First-principles data

1. amorphous InGaZnO_x (In/Ga/Zn molar ratio 2/3/1), O atom (bonded to 1 In, 1 Ga and 1 Zn; 2.89 Å from the defect) at an O vacancy holding one H (charge +1; as H on metal; the missing O was bonded to 1 In, 2 Ga and 1 Zn; nearest metals Ga at 1.8 Å, Zn at 2.2 Å, In at 2.4 Å, Ga at 3.1 Å and Zn at 3.5 Å): HSE06 on r2SCAN geometries (remark: such values missed their lab check; a learned potential made the glass; includes a lasting rearrangement of the glass) NQCC C_Q for ¹⁷O 6.79 MHz
2. a-InGaO (In:Ga = 1:2), O atom (bonded to 2 In and 1 Ga at 1.85 to 2.05 Å), sample 3, generated by quenching, no defect introduced: r2SCAN with semicore states (remark: such values missed their lab check; a learned potential made the glass) NQCC C_Q for ¹⁷O 2.59 MHz
3. amorphous In-Ga oxide (In:Ga = 1:5), O atom (bonded to 3 Ga; 2.55 Å from the defect) at interstitial H (charge -1; as H on metal; nearest metals Ga at 1.6 Å, Ga at 1.7 Å, Ga at 2.7 Å, Ga at 3.1 Å and Ga at 3.1 Å): LAK on r2SCAN geometries (remark: such values missed their lab check; a learned potential made the glass; usually not the lowest form at this charge) NQCC C_Q for ¹⁷O 5.43 MHz
4. a-GaZnO (Ga:Zn = 1:1), O atom (bonded to 3 Ga; 3.37 Å from the defect) at interstitial H (charge +1; as a hydroxyl; nearest metals Zn at 2.5 Å, Ga at 2.5 Å, Ga at 2.5 Å, Ga at 2.6 Å and Zn at 2.8 Å): LAK on r2SCAN geometries (remark: such values missed their lab check; a learned potential made the glass; includes a lasting rearrangement of the glass) NQCC C_Q for ¹⁷O 5.94 MHz
5. a-GaZnO (Ga:Zn = 2:1), O atom (neighbours Ga at 1.84 Å (which has 5 O), Ga at 1.86 Å (4 O), Ga at 1.96 Å (3 O); 2.85 Å from the defect) at an O vacancy (charge 0; the missing O was bonded to 3 Ga; nearest metals Ga at 1.5 Å, Ga at 1.9 Å, Ga at 2.2 Å, Ga at 3.1 Å and Zn at 3.4 Å): LAK on r2SCAN geometries (remark: such values missed their lab check; a learned potential made the glass; includes a lasting rearrangement of the glass) NQCC C_Q for ¹⁷O 5.76 MHz, EFG tensor asymmetry 0.14
6. a-InZnO (In:Zn = 2:1), O atom (bonded to 3 In and 1 Zn; 3.14 Å from the defect) at an O vacancy with one H 2.7 Å away (charge -1; as H on metal; the missing O was bonded to 3 In and 1 Zn; the metals nearest to the vacant site are In at 1.5 Å, In at 2.1 Å, Zn at 2.2 Å, In at 2.4 Å and In at 3.7 Å): HSE06 on r2SCAN geometries (remark: such values missed their lab check; a learned potential made the glass; it may ionize in a larger cell; metals trap two of the electrons, and in HSE06 such forms are almost never as stable as charge +1; the sign means little, as η is near 1) NQCC C_Q for ¹⁷O -2.46 MHz